DFT results

LAK on r2SCAN geometries run on amorphous In-Ga-Zn oxide (In:Ga:Zn = 1:3:6), Zn atom (neighbours O at 1.88, 1.93 and 2.00 Å; nearest metal Zn at 2.63 Å; 1.56 Å from the defect) at an O vacancy holding one H (charge 0; as H on metal; the missing O was bonded to 1 Ga and 3 Zn; nearest metals Zn at 1.6 Å, Zn at 1.7 Å, Zn at 1.8 Å, Zn at 3.5 Å and Zn at 3.5 Å) (remark: a learned potential made the glass; this form is never the stable one in HSE06) finished: s-orbital spin population in the atom's PAW sphere = 0.011 electrons, p-orbital spin population in the atom's PAW sphere = 0.035 electrons, d-projected spin population within the atomic PAW sphere = 0.028 electrons
HSE06 on r2SCAN geometries run on a-InGaZnO4 at a low density of 4.75 g/cm³, O atom (neighbours Ga at 1.84 Å (which has 4 O), Ga at 1.88 Å (3 O), Ga at 1.94 Å (4 O); 2.72 Å from the defect) at an O vacancy (charge +1; the missing O was bonded to 2 In and 1 Ga; nearest metals Ga at 1.8 Å, In at 2.3 Å, In at 2.6 Å, Zn at 2.7 Å and Ga at 3.1 Å) (remark: a learned potential made the glass; this form is never the stable one in HSE06) finished: s-orbital spin population in the atom's PAW sphere = 0.007 electrons, p-orbital spin population in the atom's PAW sphere = 0.051 electrons
HSE06 on r2SCAN geometries run on amorphous oxide of Ga and Zn in the atomic ratio 5:1, O atom (neighbours Ga at 1.84 Å (which has 4 O), Ga at 1.86 Å (4 O), Zn at 2.00 Å (4 O); H at 2.29 Å; 2.3 Å from the defect) at interstitial H (charge 0; as H on metal; nearest metals Zn at 1.9 Å, Ga at 2.2 Å, Ga at 2.8 Å, Ga at 2.9 Å and Ga at 3.0 Å) (remark: a learned potential made the glass; this form is never the stable one in HSE06) finished: s-orbital spin population in the atom's PAW sphere = 0.007 electrons, p-orbital spin population in the atom's PAW sphere = 0.070 electrons
r2SCAN run on amorphous InGaZnO_x (In/Ga/Zn molar ratio 1/4/1), O atom (neighbours Ga at 1.84 Å (which has 4 O), Ga at 1.86 Å (4 O), Zn at 2.08 Å (5 O); 2.91 Å from the defect) at an O vacancy (charge +1; the missing O was bonded to 3 Ga and 1 Zn; nearest metals Ga at 1.7 Å, Ga at 2.0 Å, Ga at 2.4 Å, Zn at 2.6 Å and Ga at 3.6 Å) (remark: a learned potential made the glass; this form is never the stable one in HSE06) finished: s-orbital spin population in the atom's PAW sphere = 0.003 electrons, p-orbital spin population in the atom's PAW sphere = 0.052 electrons